Ca3PdGa3Ge2 [P31m, #157], Al_Ge, 1 in 6 | HSE06 hybrid DFT | density of states within about 0.4 eV of the Fermi level 0.312 states/eV per atom